a-In–Ga–Zn–O with cation ratio In:Ga:Zn = 3:1:1, O atom (bonded to 3 In and 1 Zn; 3.71 Å from the defect) at interstitial H (charge +1; as a hydroxyl; nearest metals In at 2.6 Å, Ga at 2.7 Å, In at 2.7 Å, In at 2.9 Å and In at 3.0 Å)
functional: r²SCAN
remark: such values missed their lab check; a learned potential made the glass; the sign means little, as η is near 1
quadrupole coupling C_Q of ¹⁷O: 2.25 MHz
field-gradient asymmetry η: 0.92